At the r2SCAN level, CePd₂Ga₃ in P6/mmm, hexagonal shows a wavelength (dip in reflectance) of 420 nm and a reflectance (dip in reflectance) of 38 %.
According to r2SCAN, LaMgGeSi in I41/amd has a wavelength (dip in reflectance) of 690 nm and a reflectance (dip in reflectance) of 49 %.
According to r²SCAN+rVV10, Ba₃Cu₂Zn₂As₄ in P3̄m1, trigonal has a wavelength (dip in reflectance) of 420 nm and a reflectance (dip in reflectance) of 35 %.
According to r2SCAN, SrNi₂B₂ in Cmcm, orthorhombic has a wavelength (dip in reflectance) of 420 nm and a reflectance (dip in reflectance) of 39 %.
According to r2SCAN, MgNi₆P₄ in P6̄m2, hexagonal has a wavelength (dip in reflectance) of 470 nm and a reflectance (dip in reflectance) of 39 %.
At the r2SCAN level, BaRhPdAl₅ in Imm2, orthorhombic shows a wavelength (dip in reflectance) of 390 nm and a reflectance (dip in reflectance) of 41 %.
According to r2SCAN, AgTiS₂ in R3̄m, rhombohedral has a wavelength (dip in reflectance) of 440 nm and a reflectance (dip in reflectance) of 22 %.
According to r2SCAN, Nb₂Co₂Pd in P4/mbm, tetragonal has a wavelength (dip in reflectance) of 560 nm and a reflectance (dip in reflectance) of 54 %.
According to r2SCAN, SrNb₂Ir₂ in I4/mmm, tetragonal has a wavelength (dip in reflectance) of 570 nm and a reflectance (dip in reflectance) of 42 %.
According to r²SCAN+rVV10, BaAu₂P in I4̄m2, tetragonal has a wavelength (dip in reflectance) of 670 nm and a reflectance (dip in reflectance) of 27 %.
According to r2SCAN, V₄SnC₂Sb in P6̄m2, hexagonal has a wavelength (dip in reflectance) of 420 nm and a reflectance (dip in reflectance) of 42 %.
At the r2SCAN level, Sc₅Ni₃ in P6₃/mcm, hexagonal shows a wavelength (dip in reflectance) of 630 nm and a reflectance (dip in reflectance) of 49 %.
At the r2SCAN level, Ca2MgCu3Ga4 in P-4m2 shows a wavelength (dip in reflectance) of 690 nm and a reflectance (dip in reflectance) of 73 %.
According to r2SCAN, V₂RhAl₂ in I4/mmm, tetragonal has a wavelength (dip in reflectance) of 390 nm and a reflectance (dip in reflectance) of 44 %.
According to r2SCAN, HfMnNi₆ in P4/mmm, tetragonal has a wavelength (dip in reflectance) of 700 nm and a reflectance (dip in reflectance) of 57 %.
At the r2SCAN level, YSc₂Rh in Immm, orthorhombic shows a wavelength (dip in reflectance) of 400 nm and a reflectance (dip in reflectance) of 40 %.
According to r2SCAN, Y₂Ni₃ZnSi₄ in P4̄m2, tetragonal has a wavelength (dip in reflectance) of 670 nm and a reflectance (dip in reflectance) of 41 %.
According to r2SCAN, Sc₃Mg₄Pd₄ in Immm, orthorhombic has a wavelength (dip in reflectance) of 410 nm and a reflectance (dip in reflectance) of 38 %.
According to r²SCAN+rVV10, AgCuZnGeTe₄ in I4̄, tetragonal has a wavelength (dip in reflectance) of 650 nm and a reflectance (dip in reflectance) of 27 %.
According to r2SCAN, YZnAl in P63/mmc has a wavelength (dip in reflectance) of 480 nm and a reflectance (dip in reflectance) of 31 %.
At the r2SCAN level, NbRh₂Pd₂ in Cmcm, orthorhombic shows a wavelength (dip in reflectance) of 650 nm and a reflectance (dip in reflectance) of 62 %.
At the r2SCAN level, Zr₂WZn in P4/mmm, tetragonal shows a wavelength (dip in reflectance) of 520 nm and a reflectance (dip in reflectance) of 46 %.
At the r2SCAN level, BaNiRhAs2 in I-4m2 shows a wavelength (dip in reflectance) of 560 nm and a reflectance (dip in reflectance) of 32 %.
At the r2SCAN level, Mg₃Pt₂In in Fd3̄m, cubic shows a wavelength (dip in reflectance) of 450 nm and a reflectance (dip in reflectance) of 54 %.